Calculated properties

crystal  symmetry  method  remark  surface energy σ [J m-2]  measured
(011)-oriented Ba<sub>2</sub>ZnS<sub>3</sub> surface  Pnma  r2SCAN meta-GGA  -  0.54  -
(11-1)-oriented Zn<sub>2</sub>Ge<sub>3</sub>O<sub>8</sub> surface  C2/c  r2SCAN meta-GGA  -  1.10  -
(105)-oriented Pt<sub>3</sub>Ga<sub>2</sub>Si<sub>4</sub> surface  I4/mmm  r2SCAN meta-GGA  -  1.20  -
CsDyZnSe3 (110) surface  Cmcm  r2SCAN+rVV10  -  0.55  -
(031)-oriented Cd<sub>4</sub>ZnBe<sub>3</sub>S<sub>8</sub> surface  Pc  r2SCAN+rVV10  -  0.61  -
(103)-oriented Mn<sub>4</sub>GeP surface  Pnma  r2SCAN meta-GGA  -  1.54  -
(211)-oriented Ca<sub>23</sub>HfSn<sub>4</sub>O<sub>32</sub> surface  Amm2  r2SCAN meta-GGA  perhaps lowered by a distortion  1.01  -
(110)-oriented AgMg<sub>8</sub>Cd<sub>7</sub>Te<sub>16</sub> surface  P1  r2SCAN meta-GGA  -  0.28  -
(201)-oriented gamma-sodium aluminum dioxide surface  -  r2SCAN meta-GGA  may be polar  1.58  -
(10-17)-oriented Pb<sub>4</sub>PtIr<sub>3</sub>O<sub>14</sub> surface  R-3m  DFT (PBEsol)  -  1.20  -
(01-15)-oriented SrBiAlTiO<sub>6</sub> surface  R3  r2SCAN meta-GGA  -  1.20  -
(310)-oriented diboron trioxide-II surface  -  r2SCAN meta-GGA  -  0.82  B2O3 (phase not stated): mean surface energy = 0.096 J/m² (solid)